Within r2SCAN, P-doped Si₃Ge (P-4m2) with 4.17% of the Si sites substituted (1.5×10²¹ cm⁻³) (ordered alloy, periodic array of neutral dopants, site beside 4 Si, at the undoped r2SCAN lattice, site symmetry -42m) (remark: not checked against measurements; another form is close in energy, and other methods may prefer it) is found to have an average first-shell distance around phosphorus of 2.349 Å, a P off-centering distance of 0.00 Å and an average distance from the original host atom to its nearest neighbors before substitution of 2.362 Å.

P-doped Si₃Ge (P-4m2) with 12.5% of the Ge sites substituted (1.5×10²¹ cm⁻³) (long-range-ordered alloy, periodic impurities in the neutral charge state, lattice vectors from r2SCAN before doping, defect point group -42m) was studied in r2SCAN (remark: not checked against measurements), where its average first-shell distance around phosphorus equals 2.351 Å, its P off-centering distance equals 0.00 Å and its average distance from the original host atom to its nearest neighbors before substitution equals 2.396 Å.